Computed values

trigonal SrIr₂P₂ (space group P3₂21, trigonal) was studied in r²SCAN+rVV10, where its net moment equals 0.00 μB per atom. Within r²SCAN+rVV10, Tb2RuPt (space group P4/mmm) (remark: 4f moments left out) is found to have a net moment of 0.00 μB per atom. Within r2SCAN, orthorhombic BaSr₂O₃ (space group Immm, orthorhombic) is found to have a net moment of 0.00 μB per atom. tetragonal SrDy₃Mn₄Si₄ (space group P4mm, tetragonal) was studied in r2SCAN (remark: 4f moments left out), where its net moment equals 0.00 μB per atom. Within r2SCAN, monoclinic TlMn₂S₄ (space group P2/m, monoclinic) (remark: the magnetic order is undecided) is found to have a net moment of 1.00 μB per atom. orthorhombic Cd₂BeTe₃ (space group Cmc2₁, orthorhombic) was studied in HSE06, where its net moment equals 0.00 μB per atom. Within r²SCAN+U, rhombohedral Cs₂NaCrF₆ (space group R3̄m, rhombohedral) (remark: the magnetic order is undecided) is found to have a net moment of 0.30 μB per atom. Cd2ZnSe2S (space group Cmc21) was studied in r2SCAN, where its net moment equals 0.00 μB per atom. Within HSE06, monoclinic Ni₂V₄O₉ (space group Cc, monoclinic) is found to have a net moment of 0.13 μB per atom. Within r2SCAN, hexagonal ScZr (space group P6̄m2, hexagonal) is found to have a net moment of 0.14 μB per atom. Rb2KInF6 (space group Fm-3m) was studied in r2SCAN, where its net moment equals 0.00 μB per atom. tetragonal Ba₂SrTi₂O₇ (space group I4/mmm, tetragonal) was studied in HSE06, where its net moment equals 0.00 μB per atom. Within r²SCAN+rVV10, trigonal AgHg₂SbF₆ (space group P3̄1m, trigonal) is found to have a net moment of 0.00 μB per atom. Within r²SCAN+rVV10, LaZn2PN4 (space group I-42m) is found to have a net moment of 0.00 μB per atom. monoclinic Sr₃Ga₂P₄ (space group C2/c, monoclinic) was studied in r2SCAN, where its net moment equals 0.00 μB per atom. tetragonal Ti₂WPd (space group P4/mmm, tetragonal) was studied in r2SCAN, where its net moment equals 0.00 μB per atom.